Calculated properties

At the VASP (PBEsol with hybrid band edges) level, 4H-SiC grown at T = 1700 °C with anion share 1 and doped with Al to 10^20 cm^-3 shows a log10 of the hole concentration in cm⁻³ of 17.47, an acceptor level measured from the valence-band edge of 0.354 eV and a thermodynamic supersaturation of 0.227 eV.

According to our DFT code (r²SCAN), Na-doped ZnTe (10^19.4 cm⁻³) grown at 300 °C with an anion share of 1 has a log10 of the hole concentration in cm⁻³ of 18.38, a decimal logarithm of the compensation charge density in cm⁻³ of 15.52 and a thermodynamic supersaturation of 0.474 eV.